DFT results

According to HISS, P on Si's site next to a vacancy of O in alpha-quartz SiO2 (space group P3221) (net spin 0 μB at charge +3 and 1 μB at charge +2, in a metastable form at charge +3) (remark: the pair isn't bound at some charges; an unsure charge correction; such values missed their lab check) has a vertical emission energy if radiative (electron capture at charge +3) of 4.45 eV and a vertical photoionization energy (hole release from charge +3) of 4.53 eV.

According to r2SCAN meta-GGA, Si on B's site in cubic BAs (space group F-43m) (charge +1) has a distance from Si to As (the 4 nearest As) of 2.28 Å and a stretching force constant between Si and As (the 4 nearest As) of 11.9 eV/Å².

At the PBE0-D3(BJ) level, the gas-phase reaction Fe(C6H6)(C4H6) → Fe(C4H6) + C6H6 (C4H6: butadiene) (remark: not checked against measurements) shows a bond dissociation enthalpy at 298 K of 142.7 kJ/mol and a reaction entropy at 298 K and 1 bar of 204 J/(mol K).

According to r²SCAN+rVV10, the etch step (*Si)GeBr3 + H2O(g) → *SiH + GeBr3(OH)(g) (H2O breaking the last Ge-Si back bond) on H-Si(111) surface with each top Si atom singly terminated (1.15 nm² supercell) (remark: this method missed its lab check on barriers) has an activation barrier (from the adsorbed state) of 2.36 eV, a transition-state energy (relative to the separated reactants) of 2.10 eV, a reverse barrier (from the adsorbed products) of 1.91 eV and an overall barrier (largest rise from any state to a later one, desorption included) of 2.36 eV.

At the r2SCAN meta-GGA level, an O vacancy near the interface of HfO2/SiO2 on Si(001) (2.1 Å into the amorphous SiO2 from interface 2, the first interface of SiO2 with HfO2, at a site bonded to 2 Si, Fermi level at the VBM of Si, against O2 molecules) (remark: one site in one model; includes a wider rearrangement of the stack; not checked against measurements) shows a formation energy (charge +2) of 6.27 eV.

At the r²SCAN+rVV10 level, single Ca adatom on a free-standing pristine 1T-TiS₂ monolayer (in its adsorbed configuration) (remark: this method missed its lab check) shows a distance from the sheet's mid-plane of 3.02 Å.

According to r2SCAN meta-GGA, an O atom (bonded to 1 In, 1 Ga and 1 Zn; 3.72 Å from the defect) at an O vacancy (charge 0; the missing O was bonded to 1 In, 1 Ga and 1 Zn; nearest metals Zn at 1.6 Å, Ga at 1.9 Å, In at 1.9 Å, Ga at 2.6 Å and Ga at 3.0 Å) in InGaZnO₄ in the amorphous state (remark: such values missed their lab check; a learned potential made the glass) has a quadrupole coupling C_Q of ¹⁷O of 4.23 MHz and a field-gradient asymmetry η of 0.71.

According to B2GP-PLYP-D3(BJ)//ωB97X-D3(BJ), gaseous IrMe (name: methyliridium) (remark: the singlet is spin-contaminated, so the true gap is probably about twice this) has an electronic energy of the singlet relative to the triplet of 0.42 eV.

At the ωB97M-V/SMD//B3LYP-D4 with no outer waters level, the aqueous conversion of [CoF(OH)(H2O)4] (octahedral, quartet) to [CoF(OH)(H2O)2] (tetrahedral, quartet) (equation balanced using liquid H2O) (remark: not checked against measurements) shows a standard Gibbs energy change at 25 °C of -3.4 kJ/mol.

According to r²SCAN on r²SCAN+rVV10 geometries, a surface Ni atom (bonded to 5 Si, and to Cl and Ti of the adsorbate; 0.3 Å above the adsorbate-free surface's top heavy atom) beside reacted TiCl4 (split into Cl3Ti (on Ni and Si) and Cl (on Si)) on clean NiSi(010) slab (Miller indices referred to the Pnma cell with b shortest) (adsorbate coverage of 0.89 per nm²) (remark: the thin slab distorts; the surface is metastable, as it has a lower form; other products may be lower) has a Bader charge of Ni (ground state) of -0.19 e and a Bader charge of Ni (with the core hole, counting its charge) of 0.14 e.

At the r²SCAN+rVV10//rev-vdW-DF2 level, MoCl₄ adsorbed on Mo(110) already carrying 14.3 Zn adatoms per square nanometre (1.12 nm² surface supercell) (remark: the same calculation in rev-vdW-DF2 missed its lab check on clean surfaces; an adsorbed state may be short-lived; it may split as it lands) shows a change in adsorption energy from the clean surface (positive if weaker) of 3.05 eV.

According to HSE06 (partly with r²SCAN force constants) + T-matrix and Boltzmann transport, a Zr-on-Si substitution in β-N₄Si₃ (charge state 0, 1×10²⁰ defects per cm³) (remark: the same calculation in r2SCAN missed its lab check; this method makes the pure crystal's conductivity far too high) has a mean phonon-defect scattering rate from the force-constant change alone (2 THz) of 1.4 ns⁻¹, a mean phonon-defect scattering rate from the force-constant change alone (3 THz) of 18 ns⁻¹, a mean phonon-defect scattering rate from the force-constant change alone (4 THz) of 38 ns⁻¹, a mean phonon-defect scattering rate from the force-constant change alone (6 THz) of 180 ns⁻¹, a mean phonon-defect scattering rate from the force-constant change alone (8 THz) of 150 ns⁻¹ and a mean phonon-defect scattering rate from the force-constant change alone (12 THz) of 100 ns⁻¹.

At the PBE0-D3(BJ)//ωB97X-D3(BJ) level, Br⁻ production by DEA to gas-phase POBr with PO as the neutral fragment (remark: not checked against measurements) shows a thermochemical threshold energy at 0 K of -0.10 eV.

At the PBE0-D3(BJ)//ωB97X-D3(BJ) level, the gas-phase dissociative electron attachment e⁻ + SiMe3(SH) → SiMe3⁻ + SH (remark: not checked against measurements) shows a thermochemical threshold energy at 0 K of 3.23 eV.

At the ωB97X-D3(BJ) level, gaseous BClBr2⁺ (doublet, cation of: dibromochloroborane) shows a Hirshfeld charge on the B atom of 0.19 e, a Hirshfeld charge on the Cl atom of 0.13 e, a Hirshfeld charge on each Br atom of 0.34 e, a Hirshfeld spin population on the B atom of 0.02, a Hirshfeld spin population on the Cl atom of 0.00 and a Hirshfeld spin population on each Br atom of 0.49.

According to r2SCAN meta-GGA, N_O in amorphous In-Ga-Zn-O (In:Ga:Zn = 1:4:1) (O site, d(Ga–O) = 1.83, 1.92, 2.15 Å in the defect-free cell) (remark: a learned potential made the glass; not checked against measurements, and a related check on crystals missed; a single hole may be bound too weakly; one site in one model; includes a lasting rearrangement of the glass) has a transition level below conduction band (+1/0) of 0.85 eV and a transition level above valence band (+1/0) of 0.97 eV.

At the ωB97M-V//ωB97X-D3(BJ) level, gaseous GaMeEt⁻ (anion of: ethyl(methyl)gallium) shows a ground-state spin multiplicity of 1.

According to r2SCAN meta-GGA, a Zn atom (bonded to 4 O; 2.35 Å from the defect) at interstitial H (charge -1; as a hydroxyl; nearest metals Zn at 2.3 Å, Zn at 2.5 Å, In at 2.5 Å, In at 2.8 Å and Ga at 3.0 Å) in amorphous phase of In-Ga-Zn-O with 3:1:1 cation stoichiometry (remark: such values missed their lab check; a learned potential made the glass; metals trap two of the electrons, and in HSE06 such forms are almost never as stable as charge +1; includes a lasting rearrangement of the glass) has a quadrupole coupling C_Q of ⁶⁷Zn of 33.8 MHz and a field-gradient asymmetry η of 0.56.

At the RPBE ΔSCF on r²SCAN+rVV10 geometries level, a Sn atom (bonded to 4 I) of gaseous tin tetraiodide (SnI4) (isolated molecule) shows a core-level Sn 3d5/2 binding-energy shift (relative to Sn bonded to 4 C in gaseous SnMe4) of 2.42 eV.

At the HSE06 hybrid DFT level, Mg/Mo co-substituted wurtzite GaN with cation-site fractions of 25% Mg and 8.33% Mo (zero stress, one Ga₃₂Mg₁₂Mo₄N₄₈ special quasirandom structure (SQS), single-domain) (remark: not checked against measurements) shows an elastic constant C11 of 268 GPa, an elastic constant C12 of 106 GPa, an elastic constant C13 of 89 GPa, an elastic constant C33 of 274 GPa and an elastic constant C44 of 76 GPa.

At the RPBE + Boltzmann transport level, cubic Al₂LiRh (space group Fm3̄m) (remark: the same calculation in r2SCAN missed its lab check) shows a phonon-limited resistivity at 295 K of 9.25 μΩ cm, a phonon-limited resistivity at 373 K of 12.0 μΩ cm and a phonon-limited resistivity at 673 K of 22.4 μΩ cm.

At the HSE06 at r²SCAN's lattice level, Si on Hf's site next to W on Hf's site in monoclinic HfO2 (space group P21/c) (charge +2, C1 symmetry, local vibrational mode: the highest of 2, mainly a stretch of O-Si) (remark: its lab check passed, but had no case like this) shows a harmonic wavenumber of 952 cm-1.

At the transition-state theory on optB88-vdW//r²SCAN+rVV10 level, the reaction [C2H5S]* + HfCl4 → Cl* + [C2H5S]HfCl3 at a full inhibitor layer of ethanethiol (bound by EtSH → C2H5S* + ½ H2; 6.3 per nm²), less one molecule per cell, on bare ruthenium(0001) (1.57 nm² supercell, gas pressure 10 Pa) (remark: not checked against measurements; no saddle was found; the products lie above the transition state; with estimated vibrations) shows a log10 of the net rate per site in s⁻¹, ignoring competing reactions (150 °C) of -8.3, a log10 of the net rate per site in s⁻¹, ignoring competing reactions (250 °C) of -5.6 and a log10 of the net rate per site in s⁻¹, ignoring competing reactions (350 °C) of -3.8.

According to r²SCAN+rVV10, ZrO₂ in the polar orthorhombic Pca2_1 structure with La replacing 12.5% and Ge replacing 6.25% of the cations, charge-balanced by vacancies on 3.12% of the O sites (fully relaxed, one Zr₂₆La₄Ge₂O₆₂ special quasirandom structure (SQS), single-domain, x_1 along the long axis and x_3 along P, with P referenced to fluorite) (remark: not checked against measurements; the polar phase is strongly distorted; a more distorted form of the stress-free polar phase is lower) has a piezoelectric constant d33 of -1.2 pm/V, a piezoelectric constant d31 of -0.9 pm/V, a piezoelectric constant d32 of -1.5 pm/V, a piezoelectric constant d15 of 2.0 pm/V, a piezoelectric constant d24 of 19.1 pm/V and a piezoelectric constant d33,f of a clamped film (along c) of -2.01 pm/V.

At the HSE06+rVV10 on r²SCAN+rVV10 geometries level, lone antimony adatom on suspended monolayer 1H-MoS₂ with a molybdenum monovacancy (remark: the same calculation in r2SCAN+rVV10 missed its lab check) shows a binding energy (at its deepest site, against the free atom, positive if bound) of 5.62 eV, an energy relative to the free atom (at the transition state for passing through) of -2.66 eV, an energy relative to an adatom on the pristine sheet (at its deepest site) of -5.31 eV and an energy relative to an adatom on the pristine sheet (at the transition state for passing through) of -2.35 eV.

According to r²SCAN+rVV10, an unsupported 5-cation-layer Hf₀.₅Zr₀.₅O₂ (111) slab cleaved from the monoclinic P21/c phase (Hf and Zr ordered on alternate planes, bare slab biaxially strained by +3%) (remark: not checked against measurements; the k-mesh can miss a band edge) has an electron affinity (from the bulk band edge, mean of both faces) of 2.95 eV.

At the ωB97M-V/C-PCM//B3LYP-D4 level, the reaction HCl + [In(OH)₃(NH₂)]⁻ = NH₃ + [InCl(OH)₃]⁻ (aqueous, as written) (undissociated species, c = 1 mol/L, pure H2O as implicit solvent only) (remark: checked against only a few measurements) shows a Gibbs energy of reaction at 25 °C of -147.1 kJ/mol.

According to r2SCAN meta-GGA, an O dangling bond (backed by one Si) with added H near the interface of SiO2 on Si(001) (model 2) (3.8 Å into the amorphous SiO2 from interface 2) (remark: one site in one model; this method missed its lab check) has a O-H bond length (charge state 0) of 0.963 Å, a harmonic O-H stretch wavenumber (charge state 0) of 3749 cm-1, an anharmonic O-H stretch wavenumber (charge state 0) of 3547 cm-1, a harmonic O-D stretch wavenumber (charge state 0) of 2729 cm-1 and an anharmonic O-D stretch wavenumber (charge state 0) of 2622 cm-1.

According to r²SCAN+rVV10, tetragonal (P42/nmc) Hf0.5Zr0.5O2 with Gd on 12.5% of the cation sites and Ta on 12.5% of the cation sites (stress-free, one quasi-random Hf12Zr12Gd4Ta4O64 cell) (remark: not checked against measurements; the tetragonal cell is distorted, and is tetragonal only on average) has a mean optical permittivity of 4.91.

According to CCSD(T)//PBE0-D3(BJ), the gas-phase reaction SiH3(NSi2H6) + H2O → SiH2(NSi2H6)(OH) + H2 (NSi2H6: disilylamido) has a reaction enthalpy at 298 K of -95.8 kJ/mol.

According to HSE06 on r²SCAN geometries, an In atom (with a share of the trapped electrons; neighbours O at 2.07, 2.11 and 2.14 Å; H at 2.40 Å; nearest metal In at 2.79 Å; 2.09 Å from the defect) at an O vacancy holding one H (charge -1; as H on metal; the missing O was bonded to 2 In and 2 Zn; nearest metals Zn at 2.0 Å, Zn at 2.1 Å, In at 2.1 Å, In at 2.3 Å and In at 3.7 Å) in amorphous phase of In-Ga-Zn-O with 5:1:6 cation stoichiometry (remark: such values missed their lab check, which had only other elements; a learned potential made the glass; metals trap two of the electrons, and in HSE06 such forms are almost never as stable as charge +1; includes a lasting rearrangement of the glass) has a quadrupole coupling C_Q of ¹¹⁵In of -291 MHz and a field-gradient asymmetry η of 0.20.

At the HSE06 + transition-state theory with r²SCAN prefactors level, oxygen vacancy in amorphous indium–gallium oxide (In:Ga atomic ratio 1:1) (180-atom supercell, sample 5) (remark: a learned potential made the glass; not checked against measurements) shows an activation energy of the defect's diffusivity (charge +2, 100 to 400 °C) of 0.92 eV and a log10 of the diffusivity's Arrhenius prefactor in cm²/s (charge +2, 100 to 400 °C) of -2.0.